{"compound": "H-terminated 4H-SiC(0001) with bilayer steps", "system": "reaction H* + H* → H2(g) (recombinative desorption) at an atom of a step's edge and a top atom bonded to it (C-H and Si-H), 2.62 nm² slab cell", "method": "transition-state theory on RPBE//r2SCAN+rVV10", "remark": "r2SCAN+rVV10 missed its lab check on barriers", "log10(k/s⁻¹) at 1100 °C": 1.8, "log10(k/s⁻¹) at 1350 °C": 3.6, "log10(k/s⁻¹) at 1600 °C": 5.0}
{"compound": "bare (100) face of TiN", "system": "reaction ZrCl4 → ZrCl3* + Cl* at a full inhibitor layer of butanethiol (bound by BuSH → C4H9S* + ½ H2; 5.6 per nm²), lateral cell area: 1.78 nm²", "method": "rev-vdW-DF2//r2SCAN+rVV10", "remark": "not checked against measurements; other bonds change too; the inhibitors move aside, over an unknown barrier; the reference layer relaxed to a lower form", "ΔE_rxn (separated reactants → adsorbed products) [eV]": 1.11}
{"compound": "In-Ga-Zn oxide (amorphous, 5:1:6 metal atomic ratio)", "system": "In atom (bonded to 5 O; to 6 O without the defect; 2.27 Å from the defect) at an O vacancy holding one H (charge +1; as H on metal; the missing O was bonded to 4 In; nearest metals In at 1.9 Å, In at 2.3 Å, In at 2.3 Å, In at 2.4 Å and In at 3.8 Å)", "method": "LAK on r2SCAN geometries", "remark": "such values missed their lab check, which had only other elements; a learned potential made the glass", "¹¹⁵In quadrupolar coupling constant C_Q [MHz]": 178}
{"compound": "amorphous Si3N4 with 4.3 NH2 and 4.3 NH per nm², carrying the product of Mo(C6H6)2 → Mo(C6H6)* + C6H6", "system": "reaction Mo(C6H6)* + H2 → MoH(C6H6)* + H* (with that H on an atom that held the fragment, with further changes of bonds), lateral cell area: 1.16 nm²", "method": "HSE06-D3(BJ)//r2SCAN+rVV10", "remark": "not checked against measurements; its edge-sharing tetrahedra may be unusually reactive; one patch of a glass that a learned potential made; other bonds change too; the precursor's own reaction is doubtful; the slab has a lower form", "ΔE_rxn (separated reactants → adsorbed products) [eV]": 0.02}
{"compound": "gas-phase ion-pair formation e⁻ + Si(OMe)3(O2CH) → Si(OMe)2(O2CH)⁺ + OCH3⁻ + e⁻", "method": "PBE0-D3(BJ)//ωB97X-D3(BJ)", "remark": "not checked against measurements", "thermodynamic threshold (T = 0 K) [eV]": 9.41}
{"compound": "fluorinated bixbyite In2O3(111), with 3.4 F per nm²", "system": "ligand transfer F* + SiHCl(CH3)2 → Cl* + SiHF(CH3)2, which hands Cl to a top In atom (originally bonded to 3 O and 3 F), 1.78 nm² cell", "method": "transition-state theory on ωB97M-V//r2SCAN+rVV10", "remark": "r2SCAN+rVV10 missed its lab check on barriers", "log10 of the reaction rate per free site (s⁻¹) from the gas at 1 Torr and 150 °C": -3.5, "log10 of the reaction rate per free site (s⁻¹) from the gas at 1 Torr and 250 °C": -2.7, "log10 of the reaction rate per free site (s⁻¹) from the gas at 1 Torr and 350 °C": -2.2, "log10(k/s⁻¹) from the adsorbed state at 150 °C": 2.6, "log10(k/s⁻¹) from the adsorbed state at 250 °C": 4.4, "log10(k/s⁻¹) from the adsorbed state at 350 °C": 5.6}
{"compound": "nitrogen incorporated in place of oxygen in an amorphous In-Zn-O network (In-to-Zn ratio of 1 to 1)", "system": "charge +1, as N bonded to an O, with O bonded to Zn at 2.03 Å, Zn at 2.11 Å, In at 2.17 Å, Zn at 2.34 Å, and N bonded to Zn at 2.14 Å, In at 2.16 Å, In at 2.20 Å", "method": "r2SCAN", "remark": "a learned potential made the glass; in a larger cell the conduction band may take its electrons", "d_O-N [angstrom]": 1.542, "highest defect-mode frequency in the harmonic, fixed-host approximation [1/cm]": 788, "q_Bader of that O [e]": -0.93, "q_Bader of that N [e]": -0.94}
{"compound": "clean 2×1-reconstructed Si(001) surface", "system": "gain peak (mostly the antisymmetric Si-H stretch of SiH3 bonded to Si) in the infrared difference spectrum (after less before, reacting groups only, field normal to the surface, 20 cm-1 line width) of the step SiH4(g) → SiH3* + H* (at the two atoms of one dimer (bare Si and bare Si)), lateral cell size 2.4 nm²", "method": "r2SCAN+rVV10", "remark": "not checked against measurements; this method's intensities are noisy on Si and Ge, and weak ones by twofold or more; the product may have lower forms", "increase in infrared intensity per cell (equivalent single line of the same height) [km/mol]": 15}